Q: What does LDA give for ordered Cd0.5Hg0.5Cl0.75I1.25 (#25) (remark: doubtful: it includes the strain energy of another functional's geometry)?
A: The energy of formation is -0.83 eV per atom.

Q: What does PBE+D3(BJ) give for ordered NbMoS2.5Se1.5 (#156) (biaxially strained by +0.8% in the (0001) plane) (remark: doubtful)?
A: The density of states within about 0.4 eV of the Fermi level is 0.380 states/eV per atom.